| formula | symmetry | system | measured | method | result |
|---|---|---|---|---|---|
| TaSi2C3 | No. 156 | - | - | r2SCAN meta-GGA | a-axis length 3.164 Å; lattice parameter c 8.050 Å; volumetric mass density 6.500 g/cm³; mean distance to the closest neighbouring atom 1.931 Å; shortest C–neighbor distance in the first coordination shell 1.905 Å; distance from C to its farthest first-shell neighbor 2.163 Å |
| GeCrTe3 | R-3 | - | a = 6.83, c = 20.569 Å (trigonal), density 6.091 g/cm³ (trigonal, 293 K, calculated from X-ray cell) | r²SCAN+rVV10 | a-axis length 6.874 Å; lattice parameter c 20.77 Å; volumetric mass density 5.948 g/cm³; mean distance to the closest neighbouring atom 2.585 Å |
| Ti3TaGe2 | No. 10 | - | - | r2SCAN meta-GGA | a-axis length 4.166 Å; length of lattice vector b 3.564 Å; lattice parameter c 6.797 Å; volumetric mass density 8.120 g/cm³; mean distance to the closest neighbouring atom 2.707 Å; average bond length from Ta to its 12 closest atoms 2.832 Å |
| In3BN2P2 | No. 115 | +1.5% biaxial strain in the (001) plane | - | r2SCAN meta-GGA | a-axis length 3.606 Å; lattice parameter c 10.47 Å; volumetric mass density 5.428 g/cm³; mean distance to the closest neighbouring atom 2.146 Å; shortest B–neighbor distance in the first coordination shell 2.089 Å; distance from B to its farthest first-shell neighbor 2.089 Å |